r2SCAN+rVV10 gives polar orthorhombic (Pca21) ZrO2 with Nb on 3.12% of the cation sites and N on 1.56% of the anion sites (stress-free, one quasi-random Zr31NbO63N cell) (remark: not checked against measurements) a B_VRH of 210 GPa and a shear modulus G (VRH) of 109 GPa.
LDA predicts that polar orthorhombic (Pca21) Hf0.5Zr0.5O2 with C on 6.25% of the cation sites (zero pressure, one Hf15Zr15C2O64 SQS) (remark: not checked against measurements) has a B_VRH of 215 GPa and a shear modulus G (VRH) of 100 GPa.